Calculated properties

Compound & Space group & Case & Theory & Result \\
\hline
In$_2$MgPo$_4$ & I$\bar{4}$2m & (101) surface, 11.4 Å film & r²SCAN+D3(BJ)-ATM & electron affinity 4.2 eV \\
Co$_5$Mn$_2$RhTi$_8$ & I4/mmm & - & PBEsol & density of states within about 0.4 eV of the Fermi level 0.918 states/eV per atom; spin polarisation near the Fermi level 6.21 %; largest spin moment on one atom 0.743 μB; energy of mixing from Ti4MnRh3 and Ti4MnCo3 in the P4/mmm structure 8.533 meV/atom \\
MgZr2N & R3m & - & HSE06 & computed band gap 0.0 eV \\
Sn3AsTe2 & - & (110) film, about 12 Å thick (on the ordered crystal's own axes), with Hf for the outermost Sn & HSE12s & ionization potential 3.9 eV \\
Cu$_4$Ga$_2$ScZr & P$\bar{6}$m2 & - & BEEF-vdW & density of states within about 0.2 eV of the Fermi level 0.438 states/eV per atom \\
Li$_2$S$_4$SnZn & Pc & substitutional Au impurity at the Zn site (Au$_{Zn}$), 12.5% Au & PBEsol & net spin moment of the cell 1 μB; largest spin moment on one atom 0.235 μB \\
InAl3P2As2 & R3m & (11-20) surface, 6.0 Å film & r2SCAN & electron affinity 4.8 eV \\
CoNi$_3$Si$_4$Y$_2$ & P$\bar{4}$m2 & - & optPBE-vdW & spin polarisation near the Fermi level 0.60 %; largest spin moment on one atom 0.408 μB \\